Calculated properties

HSE06-D3(BJ)//r²SCAN+rVV10 gives the reaction O-SiHCl2* + H2O2 → O-SiHCl(OOH)* + HCl (co-reactant's ligand exchange; following O-H* + SiHCl3 → O-SiHCl2* + HCl; the grafted Si is bonded to one O of the surface) on α-cristobalite SiO2(101) with 4.9 single silanols per nm² (1.63 nm² cell) a calculated gap of the thin slab with its surface states (before the step) of 7.79 eV, a highest occupied level of the slab (before the step, relative to vacuum) of -9.00 eV, a lowest unoccupied level of the slab (before the step, relative to vacuum) of -1.21 eV, a calculated gap of the thin slab with its surface states (at the transition state) of 5.86 eV, a calculated gap of the thin slab with its surface states (after the step, with any gaseous product gone) of 7.18 eV and a highest occupied level of the slab (after the step, with any gaseous product gone, relative to vacuum) of -8.54 eV.

DD-PBE0 on HSE06 geometries gives Tc on Hf's site in monoclinic HfO2 in P21/c (charge -2, spin 1/2, about C1 symmetry, nucleus: Hf with 7 O at 2.00 to 2.25 Å, 3.28 Å from the atom with the most spin) (remark: hardly checked against measurements for such a metal; the isotropic part lacks core polarization) an isotropic ¹⁷⁷Hf hyperfine coupling a of 6.39 MHz and an axial ¹⁷⁷Hf hyperfine coupling b (A∥ = a + 2b) of 0.27 MHz.